Computed values

When WSn2 (space group I4/mcm) is calculated with PET-OMAD-S (machine-learned potential) (remark: without LO-TO splitting), the top zone-centre optical mode is 204 cm^-1.
We ran r2SCAN meta-GGA on L12 Mn3Ge (space group Pm-3m) (-1.2% uniaxial strain along [001]) and found that its density is 7.316 g/cm³, its average nearest-neighbor distance ⟨d_NN⟩ is 2.664 Å, its minimum distance from Mn to its nearest neighbors is 2.664 Å, its longest Mn–X distance (X = first-shell neighbor) is 2.685 Å and its ⟨ε_⊥⟩ is 0.372 %.
We ran HSE06 hybrid DFT on trigonal LiScS2 (space group P-3m1, No. 164) (remark: doubtful: it includes the strain energy of another functional's geometry) and found that its E_f is -1.94 eV/atom.
We ran LAK on orthorhombic NbRuIrMo (space group Pmmm, No. 47) (constrained to the NbRuIrCo lattice) and found that its mean density of states in a window of roughly ±0.2 eV centred on E_F is 0.857 states/eV per atom and its average band velocity magnitude at E_F is 6.207 10⁵ m/s.
We ran HSE06 hybrid DFT on monoclinic ScYN2 (space group P2/m, No. 10) and found that its theoretical min. direct gap is 1.013 eV.
When tetragonal ordered Sr0.5Ca0.5SnN2 (space group P4mm, No. 99) is calculated with HSE06 hybrid DFT, the E_f is -0.22 eV/atom.
We ran MACE-MPA-0 (machine-learned potential) on tetragonal Cr3WCu4Al4 (space group I4mm, No. 107) and found that its bulk modulus B_0 is 168 GPa.
We ran BLYP on cubic Nb6NiAu (space group Pm-3, No. 200) and found that its average volume per atom is 18.0 Å3/atom.
We ran WC on hexagonal FeB (space group P-6m2, No. 187) ((11-20) in-plane biaxial strain of +2.25%, no out-of-plane cell relaxation) and found that its mean density of states in a window of roughly ±0.2 eV centred on E_F is 0.478 states/eV per atom and its average band velocity magnitude at E_F is 3.393 10⁵ m/s.
We ran r2SCAN meta-GGA on Ni3ZnC (space group Pm-3m) (remark: without LO-TO splitting) and found that its top zone-centre optical mode is 598 cm^-1.
We ran r2SCAN+D3(BJ) on V3MoS5Se3 (space group P3m1) and found that its mean density of states in a window of roughly ±0.4 eV centred on E_F is 0.200 states/eV per atom, its spin polarization near the Fermi level is -46.91 % and its largest single-site spin moment (m_max) is 0.980 μB.
We ran r2SCAN meta-GGA on Al4P3As (space group I-42m) (+1.2% uniaxial strain along [001]) and found that its average volume per atom is 21.1 Å3/atom.